DFT results

r²SCAN gives calcium-doped HfO2 in the polar Pca2_1 phase, Ca on 3.12% of cation sites with compensating V_O on 1.56% of O sites (Hf31CaO63 SQS (one configuration), (111) film, in-plane strain -2% biaxial, single domain, long axis labelled 1, polarization axis labelled 3 with its sense taken from the fluorite parent) (remark: not checked against measurements) a piezoelectric coefficient e33 of -1.47 C/m2, a piezoelectric coefficient e31 of -1.20 C/m2, a piezoelectric coefficient e32 of -1.50 C/m2, a piezoelectric coefficient e15 of -0.15 C/m2 and a piezoelectric coefficient e24 of 0.63 C/m2.
HSE predicts that Sb on the N site in gallium(III) nitride (lowest-energy configuration for each charge state) (remark: not checked against measurements) has a (+1/0) donor level above the valence band of 1.01 eV, a pressure coefficient of the (+1/0) transition level relative to the valence band maximum of 4 meV/GPa and a pressure coefficient of the energy separation from the (+1/0) level up to the CBM of 34 meV/GPa.
RPBE gives a 3-atom Mo cluster on the bare RuAl(110) surface (before reaction with the surface) (remark: the same calculation in r2SCAN+rVV10 missed its lab check) an energy of the heaped or upright form less the flat-lying form of 2.09 eV.
LAK predicts that interstitial C in a stack of amorphous HfO2 between Ru(0001) electrodes (1.0 Å from the electrode's outer plane at interface 1, 10.5×10¹³ per cm²) (remark: one site in one model) has a Bader electron transfer from the defect to the electrode of -0.76 and a QTAIM atomic charge of C of -0.89 e.
GGA-PBEsol predicts that the band of the O-H stretch of OH bonded to Si (one mode per cell) at the reacting site after the step O-H* + MoOCl4 → O-MoOCl3* + HCl on α-cristobalite SiO2(101) with 4.9 single silanols per nm² (1.6 nm² cell) (remark: not checked against measurements; the product may have lower forms; rough, from few k-points) has an infrared band strength per cell, summed over the two in-plane axes of 170 km/mol.
r²SCAN predicts that the complex formed by interstitial O and Sn on the Hf site in monoclinic hafnium dioxide (charge state 0, at the O site coordinated by 3 Hf at 2.04–2.14 Å) has an atoms-in-molecules (AIM) charge of one oxygen atom 1.2 Å from the defect's center of -0.71 e, an atoms-in-molecules (AIM) charge of one oxygen atom 1.4 Å from the defect's center of -0.71 e, an atoms-in-molecules (AIM) charge of one oxygen atom 2.0 Å from the defect's center of -1.34 e, a q_Bader(O) averaged over 2 atoms 2.1 Å from the defect center of -1.31 e, an atoms-in-molecules (AIM) charge of one hafnium atom 2.5 Å from the defect's center of 2.66 e and an atoms-in-molecules (AIM) charge of one hafnium atom 2.6 Å from the defect's center of 2.65 e.
RPBE//rev-vdW-DF2 predicts that the decomposition of surface-bound SiH(CH3)3 to surface-bound Si(CH3)3 and hydrogen adatom on Mo(110) (remark: not checked against measurements) has a reaction energy with each species adsorbed separately of -1.11 eV.
PBE0-D3(BJ)/SMD//B3LYP-D4 with 12 explicit outer waters gives the ligand exchange [Cd(H2O)7]²⁺ + NO3⁻ ⇄ [Cd(NO3)(H2O)5]⁺ + 2 H2O in aqueous medium (ligand, in any protonation state: nitrate) (remark: the same calculation in ωB97M-V/SMD missed its lab check; the method's mean absolute error on like measurements is 2.2 log units) a log10 of the complex formation constant at 25 °C of 3.4.
r2SCAN+rVV10 predicts that a top Hf atom (originally bonded to already come out onto the surface, 6.3 Å from its site, and has 6 F) carrying 3 Cl (the surface has 3 F fewer) on fluorinated monoclinic HfO2(-111) surface at a F coverage of 18.3 nm⁻² (rebuilt surface structure, A_cell = 1.31 nm²) (remark: the surface has many rebuilt forms, and lower ones may exist; the surface is metastable, as it has a lower form) has a Bader partial charge on the hafnium atom of 2.60 e, a total Bader charge on the ligands of -1.81 e, a distance the Hf atom is displaced outwards of 0.01 Å, a shortest Hf–surface bond length of 2.17 Å and a number of bonds anchoring the hafnium atom to the surface that remain of 3.
RPBE gives a single tungsten adatom on the (211) surface of body-centered cubic tungsten (in a larger supercell of 165 lattice sites, no surface reconstruction) (remark: not checked against measurements) a ΔE_f (bulk reference) of 0.95 eV.
rev-vdW-DF2 gives the reaction Ru(dmpd)* → Ru(CH3C(CH2)CHC(CH2)CH2)* + H* on Ru(10-15) (dmpd: 2,4-dimethylpentadienyl) a length of the breaking C-H bond in the transition state of 1.44 Å, an absolute value of the transition-state imaginary frequency, frozen slab of 717 cm-1, a net Bader charge of the adsorbate at the transition state of -0.32 e and a zero-point energy correction to the forward activation energy of -0.14 eV.
r2SCAN+rVV10 gives Hf0.5Zr0.5O2 in the polar orthorhombic Pca2_1 structure with La replacing 6.25% and Ga replacing 6.25% of the cations, charge-balanced by vacancies on 3.12% of the O sites (unstressed, disorder represented by a single Hf14Zr14La2Ga2O62 quasirandom cell) an average Z*_Born(La) of 4.25 e, an average Z*_Born(Hf) of 5.17 e, an average Z*_Born(Zr) of 5.29 e, an average Z*_Born(Ga) of 3.49 e and an average Z*_Born(O) of -2.61 e.
r2SCAN+rVV10 predicts that a wurtzite AlN(0001) thin film sandwiched between WSi2(110) electrodes under short-circuit conditions (8 cation planes thick, tetragonal WSi2 strained to fit the film, abrupt single-domain model, planes counted from the interface that the polarization points away from) (remark: not checked against measurements; an electrode reconstructed) has a mean net Bader charge on the cations of cation layer 7 of 2.40 e and a mean net Bader charge on the cations of cation layer 8 of 2.27 e.
LC-ωPBE-D3(BJ)/SMD//B3LYP-D4 gives the aqueous cleavage of the Si-O bond of SiF3-OSi(CH3)3 (a cluster model of a silylated oxide or low-k film) by OH⁻ (3 further explicit waters, etchant at 1 mol/L, associative path) (remark: this method missed its lab check) a free energy of the product complex with respect to the isolated reactants at 25 °C of -50.8 kJ/mol.
r2SCAN ΔSCF on HSE06 geometries gives a Si atom (bonded to 1 O at 1.65 Å and 3 Si at 2.38 to 2.50 Å; 1.3 Å from the defect's centre; 0.4 Å into the Si0.75Ge0.25 from the Si0.75Ge0.25/SiO2 interface at the channel's upper face) at an O vacancy (charge 0; at the Si0.75Ge0.25/SiO2 interface at the channel's upper face) in a stack of HfO2/SiO2/strained-Si0.75Ge0.25(001) stack (Si in-plane lattice parameter) (remark: atoms' shifts narrowly missed their lab check; one small model of the interface; the alloy is an ordered stand-in; the frozen core made Si's shifts 12% too large in test molecules) a Si 2p CLS vs. the same atom with the defect absent of -0.66 eV.
HSE06 on r2SCAN geometries gives an O atom (bonded to 2 In and 1 Ga; 3.29 Å from the defect) at an O vacancy (charge 0; the missing O was bonded to 1 In and 2 Ga; nearest metals Ga at 2.0 Å, In at 2.0 Å, Ga at 2.7 Å, Ga at 3.2 Å and In at 3.5 Å) in a-In-Ga-O (cation ratio In:Ga = 3:1) (remark: such values missed their lab check; a learned potential made the glass) a ¹⁷O quadrupolar coupling constant C_Q of 6.43 MHz.
transition-state theory on optB88-vdW//r2SCAN+rVV10 gives the reaction [C6H6N]* + Mo(C6H6)2 → [C6H6N]Mo(C6H6)* + C6H6 at a full inhibitor layer of aniline (bound by aniline → C6H6N* + ½ H2; 4.5 per nm²) on bare TiN(100) (1.78 nm² cell, gas at 10 Pa) (remark: not checked against measurements; a structure isn't fully relaxed; from a constrained structure, not a true saddle; with estimated vibrations) a log10 of the rate constant from the adsorbed state in s⁻¹ at 250 °C of -42.7.
ωB97M-V//ωB97X-D3(BJ) gives gas-phase fragmentation of the Ta(CF3)F4⁻ anion to F⁻ and neutral Ta(CF3)F3 (remark: not checked against measurements) a ΔE of dissociation at 0 K of 4.46 eV.
r2SCAN+rVV10//rev-vdW-DF2 gives splitting of chemisorbed HCHO into adsorbed CH2 and an oxygen adatom on Si-terminated WSi2(112) with the tetragonal structure (remark: not checked against measurements; the surface itself rearranges) a reaction energy with each species adsorbed separately of -1.07 eV.
RPBE-D3//r2SCAN+rVV10 gives MoF6 on bare tetragonal rutile SnO2(110) (molecular adsorbate, areal density 0.78 nm⁻²) (remark: not checked against measurements; the gap nearly closes, so it's sensitive to the cell and method; depends on the slab's thickness; at best metastable, as a reacted form is lower in r2SCAN+rVV10) an adsorption energy (negative if bound) of -0.59 eV.
r²SCAN gives SnO2 (P42/mnm) at a substitutional F doping level of 8.6×10²⁰/cm³ (1.56% of O positions) (neutral dopants on a regular lattice, r2SCAN cell of the dopant-free crystal, SOC off) (remark: not checked against measurements) a calculated host E_g without dopants of 1.787 eV.
r2SCAN+rVV10 gives O2 on F-terminated monoclinic ZrO2(-111), 18.0 F per nm² (molecular adsorbate, areal density 0.75 nm⁻²) (remark: not checked against measurements; the surface is metastable, as it has a lower form) an adsorption energy (negative if bound) of -0.19 eV.
r2SCAN+rVV10 gives the Pt(001)/P4mm-BaTiO3(001)/Pt(001) junction in short circuit (17 cation planes thick, ending in TiO2, fcc Pt strained to fit the film, abrupt single-domain model, at the interface that the polarization points away from) (remark: not checked against measurements) an interlayer spacing between the last cation layer of the film and the first electrode layer of 2.13 Å, a Δz_buckling (first electrode layer) of 0.00 Å, an electrode Bader charge (half nearest the interface) of 0.34 e/nm², an avg. Bader charge, outermost film O of -1.14 e and a maximum protrusion of film oxygen beyond the film's outermost cations of 0.02 Å.
harmonic transition-state theory on RPBE//rev-vdW-DF2 predicts that the reaction CH3N(CH2)CH2* → CH3N(CH)CH2* + H* on Al/Rh-terminated RhAl(110) has a log₁₀ of the forward rate constant k_f (s⁻¹) at 200 °C of 3.6, a log₁₀ of the forward rate constant k_f (s⁻¹) at 300 °C of 5.3, a log₁₀ of the forward rate constant k_f (s⁻¹) at 400 °C of 6.4 and a log10(k_rev/s⁻¹) at 300 °C, per site at unit coverages of 2.0.